Computed values

CuAgPbTe$_3$ (copper silver lead telluride) (space group #1)
functional: PET-MAD-S 1.6 (machine-learned potential)
energy relative to the composition-weighted average of Cu$_2$PbTe$_3$ and Ag$_2$PbTe$_3$ in their Imm2 forms: -0.325 meV per atom